Calculated properties

We ran HSE on Lu_Hf–Lu_Hf in baddeleyite-type hafnia (N↑ − N↓ equivalent to 1 μB at q = -1 and 0 μB at q = -2, higher-lying local minimum at q = -2) (remark: one charge is never the lowest (negative U); the pair isn't bound at some charges; the host also self-traps holes; from an extrapolated curve; such barriers missed their lab check, and real ones can be far lower) and found that its classical hole-capture energy barrier from the crossing of the configuration-coordinate curves, initial charge -2 is 0.00 eV and its nonradiative hole capture barrier in the Marcus approximation, charge state -2 before capture is 0.01 eV.